Relaxed structures from a DFT study of the aqueous cleavage of the Al-O bond of AlF2(H2O)-OAl(OH)2(H2O) (a cluster model of Al2O3) by HF with H3O⁺; 3 further explicit waters, its parts already together

They can include metastable forms and fragments. Learned potentials proposed many of the starting structures.

An intermediate (2 Al, 3 F, 16 H and 9 O atoms, charge +1, singlet), relaxed in B3LYP-D4 in a continuum of water:
30
pbc="F F F"
O -0.845 0.775 1.619
Al -0.654 -0.976 0.783
O 2.667 0.08 0.353
O -2.323 -0.684 -0.174
O 0.227 -0.332 -0.712
Al 1.531 1.016 -0.994
O 0.915 -1.308 1.621
F 0.445 1.899 -2.122
F 2.387 0.146 -2.269
F 0.973 2.015 0.409
O -1.79 -1.627 2.269
O -0.767 -2.821 0.107
O 2.978 2.4 -1.155
O -2.158 1.475 -1.647
H -1.703 1.219 1.523
H 2.063 -0.504 0.94
H -2.329 0.137 -0.766
H -1.204 1.634 -1.86
H 3.303 -0.523 -0.062
H -0.163 -0.604 -1.554
H -1.788 -2.581 2.455
H 3.379 2.511 -2.033
H -1.719 -1.175 3.126
H 0.92 -1.302 2.587
H -1.26 -2.995 -0.713
H 0.066 -3.318 0.05
H 2.777 3.292 -0.828
H -0.154 1.393 1.225
H -3.156 -0.703 0.322
H -2.617 1.461 -2.5

The products' complex (2 Al, 3 F, 16 H and 9 O atoms, charge +1, singlet), relaxed in B3LYP-D4 in a continuum of water:
30
pbc="F F F"
O -2.119 0.899 0.371
Al -1.309 -0.854 0.051
O -2.3 -1.741 1.237
O 0.126 -0.375 1.259
O -0.33 -2.445 -0.507
Al 0.919 3.034 0.433
O -0.209 2.277 1.548
F 2.5 2.411 0.635
F 0.398 2.551 -1.127
F 0.963 4.722 0.546
O -0.411 0.029 -1.44
O 2.712 -0.313 0.481
O 1.782 -1.477 -1.769
O -2.729 -1.202 -1.264
H -1.534 1.558 0.851
H -3.264 -2.004 -1.144
H 0.079 0.569 1.566
H 1.071 -0.496 0.972
H -2.966 0.867 0.845
H -0.363 2.663 2.422
H -0.183 0.984 -1.341
H -0.232 -3.144 0.16
H 0.542 -2.335 -0.973
H 0.414 -0.41 -1.77
H 3.402 -0.672 1.06
H 2.795 0.664 0.529
H 2.363 -1.756 -2.493
H 2.344 -1.083 -1.059
H -2.523 -1.134 -2.211
H -1.94 -1.786 2.131

The reactants' complex (2 Al, 3 F, 16 H and 9 O atoms, charge +1, singlet), relaxed in B3LYP-D4 in a continuum of water:
30
pbc="F F F"
O 0.708 2.15 -0.339
Al 1.316 0.479 0.015
O 1.898 -1.335 0.297
O 2.116 0.338 -1.781
O -0.314 -0.239 -0.538
Al -2.087 -0.004 0.032
O -1.832 1.872 -0.448
F -1.649 0.363 1.745
F -3.807 0.181 0.297
F 0.114 -2.837 1.03
O -2.618 -0.365 -1.882
O 0.839 0.611 1.901
O 3.106 1.102 0.576
O -2.109 -1.915 0.401
H 1.084 2.878 0.171
H 1.16 -2.002 0.633
H 1.76 0.929 -2.465
H 2.213 -0.54 -2.184
H -0.833 2.121 -0.399
H -2.322 2.524 0.077
H 2.715 -1.504 0.79
H -2.076 -0.914 -2.472
H -0.19 -1.023 -1.091
H -3.536 -0.66 -1.998
H -0.161 0.534 1.99
H 1.221 -0.058 2.491
H 3.426 0.923 1.476
H 3.856 0.951 -0.024
H -1.206 -2.321 0.691
H -2.79 -2.239 1.009
